Computed values

Within r2SCAN+rVV10, a gain peak (mostly the O-H stretch of hydrogen-bonded OH bonded to Si) in the infrared difference spectrum (after less before, reacting groups only, field normal to the surface, 20 cm-1 line width) of the step O-SiMe3* + HfCl4 → O-HfCl3* + SiMe3Cl (earlier: SiMe3(NMe2) binds at O-H and loses NMe2 as HNMe2) on SiO2(101) (α-cristobalite, 4.9 single silanols/nm²) (simulation cell of 1.6 nm²) (remark: not checked against measurements; the product may have lower forms) is found to have an IR intensity gain per cell, expressed as a single line of equal peak height of 110 km/mol.